Calculated properties

Li2Zn2AsP (space group Cm), -1.2% uniaxial strain along [100] / DFT-PBEsol / volume: 15.3 Å³ per atom
Ag3AsSe4 (space group P-43m) / PBEsol+SOC (remark: doubtful) / density of states within about 0.2 eV of the Fermi level: 0.418 states/eV per atom
VHf$_2$Se$_4$Te$_2$ (space group P3m1, No. 156) / PBEsol+DMFT / calculated band gap: 0.00 eV
Hf$_2$Sc$_2$O$_7$ (space group Fd$\bar{3}$m, No. 227) / hybrid DFT (HSE06) (remark: doubtful) / hole mass (harmonic mean over directions): 0.786 m_e
HgI3 (space group C2) / DFT-PBEsol / lowest optical phonon at the zone centre (negative if imaginary): 21.38 cm⁻¹ / mean electronic relative permittivity: 6.164 / long-wavelength refractive index (mean over directions): 2.483
RhFe$_5$ (space group C2/m, No. 12) / hybrid DFT (HSE06) / density of states within about 0.2 eV of the Fermi level: 0.371 states/eV per atom / spin polarisation near the Fermi level: -48.56 % / largest spin moment on one atom: 3.221 μB
ZnCd$_3$Se$_3$Te (space group Cm, No. 8) / DFT-PBEsol / bulk modulus: 50 GPa
ScSb$_3$Se$_4$S$_2$ (space group Pm, No. 6) / HSE06+D3(BJ) / calculated band gap: 0.96 eV
CrC2 (space group P6/mmm) / DFT (LDA) (remark: not the ground state) / calculated band gap: 0.00 eV
LiSeSbS (space group Pm) / PET-OMAD-S (machine-learned potential) / formation energy: -0.65 eV per atom
SnCuAu$_2$ (space group R3m, No. 160) / hybrid DFT (HSE06) / formation energy: -0.03 eV per atom
VTi$_3$C$_3$N (space group R3m, No. 160) / r²SCAN+SOC / density of states within about 0.2 eV of the Fermi level: 0.320 states/eV per atom
VIr3 (space group Pm-3m), +1.5% uniaxial strain along [001] / rSCAN / density of states within about 0.2 eV of the Fermi level: 0.484 states/eV per atom / mean Fermi velocity: 5.146 10⁵ m/s
SnGa$_2$Te (space group I$\bar{4}$2d, No. 122) / hybrid DFT (HSE06) / calculated smallest direct gap: 0.560 eV / hole mass (harmonic mean over directions): 0.094 m_e
AgAlSiSe4 (space group I-4) / r²SCAN+D3(BJ)+SOC / calculated smallest direct gap: 2.706 eV
Zr2S3Te (space group Pm) / BEEF-vdW / calculated band gap: 0.00 eV
PtSn$_2$SSe$_5$ (space group P3m1, No. 156) / optB88-vdW / formation energy: -0.37 eV per atom
Ga2AlBP4 (space group Amm2), -3% uniaxial strain along [010] / DFT (r2SCAN) (remark: doubtful) / static dielectric constant: 10.9
CuSrF$_4$ (space group I4/mcm, No. 140) / DFT (LDA) / largest spin moment on one atom: 0.678 μB
IrZr$_2$ (space group I4/mcm, No. 140) / DFT (r2SCAN) / volume: 20.4 Å³ per atom
NbTi$_3$CN$_3$ (space group P4/mmm, No. 123), on the lattice of Ti3HfCN3 / hybrid DFT (HSE06) / calculated band gap: 0.00 eV
alpha-Bi$_2$SeO$_5$ (space group Aem2, No. 39) / r²SCAN+rVV10 / calculated smallest direct gap: 3.322 eV
IrBaAs$_2$ (space group R$\bar{3}$m, No. 166) / DFT (r2SCAN) / formation energy: -0.79 eV per atom
Y3HfZn4 (space group P4/mmm) / MACE-MPA-0 (machine-learned potential) / volume: 21.5 Å³ per atom